At the HSE06 level, a Nb–O defect pair (Nb_{Zr}–O_{i}) in monoclinic ZrO2 (charge 0, spin 1/2, about C1 symmetry, nucleus: Zr with 7 O at 2.06 to 2.30 Å, 3.13 Å from the atom with the most spin) (remark: this charge is never the stable one; the isotropic part is numerically unsure by about 3 MHz; the isotropic part lacks core polarization) shows a ⁹¹Zr Fermi contact term A_iso of 6.30 MHz.